Compound	System	Method	Remark	Result
pair of neutral Si and Kr atoms in vacuum	head-on impact, CM-frame energies, lowest electronic state obtained	scalar-relativistic PBE0	not checked against measurements	r_min(E = 1000 eV) 0.508 Å; r_min(E = 3000 eV) 0.3316 Å
pair of neutral Br and Mo atoms in vacuum	head-on impact, CM-frame energies, lowest electronic state obtained	scalar-relativistic MP2	not checked against measurements	r_min(E = 1 eV) 1.858 Å; r_min(E = 3 eV) 1.784 Å; r_min(E = 10 eV) 1.626 Å; r_min(E = 30 eV) 1.408 Å; r_min(E = 100 eV) 1.136 Å; r_min(E = 300 eV) 0.885 Å
pair of neutral Cr and Ag atoms in vacuum	head-on impact, CM-frame energies, lowest electronic state obtained	scalar-relativistic PBE0	not checked against measurements	r_min(E = 1 eV) 1.975 Å; r_min(E = 3 eV) 1.834 Å; r_min(E = 10 eV) 1.598 Å; r_min(E = 30 eV) 1.344 Å; r_min(E = 100 eV) 1.055 Å; r_min(E = 300 eV) 0.818 Å
pair of neutral I and Pt atoms in vacuum	head-on impact, CM-frame energies, lowest electronic state obtained	scalar-relativistic PBE0	not checked against measurements	r_min(E = 300 eV) 1.024 Å; r_min(E = 1000 eV) 0.769 Å; r_min(E = 3000 eV) 0.566 Å
an isolated pair of neutral Mg and Ti atoms	lowest electronic state found, head-on collision, by centre-of-mass energy	scalar-relativistic ωB97M-V	not checked against measurements	r_min(E = 1 eV) 2.299 Å; r_min(E = 3 eV) 1.943 Å; r_min(E = 10 eV) 1.520 Å; r_min(E = 30 eV) 1.203 Å; r_min(E = 100 eV) 0.906 Å; r_min(E = 300 eV) 0.628 Å
an isolated pair of neutral Na and S atoms	lowest electronic state found, head-on collision, by centre-of-mass energy	scalar-relativistic LDA	not checked against measurements	r_min(E = 1 eV) 1.694 Å; r_min(E = 3 eV) 1.583 Å; r_min(E = 10 eV) 1.357 Å; r_min(E = 30 eV) 1.071 Å; r_min(E = 100 eV) 0.794 Å; r_min(E = 300 eV) 0.588 Å
an isolated pair of neutral O and Si atoms	lowest electronic state found, head-on collision, by centre-of-mass energy	scalar-relativistic ωB97M-V	not checked against measurements	r_min(E = 1 eV) 1.132 Å; r_min(E = 3 eV) 1.107 Å; r_min(E = 10 eV) 1.039 Å; r_min(E = 30 eV) 0.924 Å; r_min(E = 100 eV) 0.728 Å; r_min(E = 300 eV) 0.499 Å
pair of neutral Y and Tc atoms in vacuum	head-on impact, CM-frame energies, lowest electronic state obtained	scalar-relativistic MP2	not checked against measurements; far from CCSD(T), as second order isn't enough	r_min(E = 3 eV) 1.595 Å; r_min(E = 10 eV) 1.494 Å; r_min(E = 30 eV) 1.340 Å